| formula | symmetry | measured | method | remark | net magnetic moment [μB/atom] |
|---|---|---|---|---|---|
| tetragonal Ba2Cu3O4Br2 | I4/mmm | - | DFT (PBE) | - | 0.07 |
| MnFe2O4 | Pmma | MnFe2O4 (spinel, Fd-3m): saturation moment per atom 0.714 μB (0 K) | r2SCAN meta-GGA | the magnetic order is undecided | 0.58 |
| cubic CaAg3Fe4O12 | Im-3 | - | r2SCAN meta-GGA | - | 0.66 |
| KCrBr3 | C2/c | - | r2SCAN meta-GGA | - | 0.00 |